formula; symmetry; theory; frequency of the most intense IR-active phonon [cm-1]; integrated IR intensity (strongest peak) [km/mol]; infrared intensity sum [km/mol]; largest ωLO among the polar modes [cm-1]
Na3SrB5O10; P-1; r²SCAN; 1237; 2267; 12628; 1521